## Ge(GeH3)(OH)2-GeH3 + HF reaction in water (Ge-Ge cleavage, Ge cluster model), 6 further explicit waters, etchant at 1 mol/L, associative path
r2SCAN-D4/SMD//B3LYP-D4 results
remark: this method missed its lab check; ωB97M-V's barriers for Ge and SiGe are far above those from measured etch rates
Gibbs energy barrier at 25 °C (largest rise from the reactants or any minimum reached first): 118.2 kJ/mol
log10 of the Eyring rate per bond in s⁻¹ (25 °C, 1 mol/L of etchant): -7.9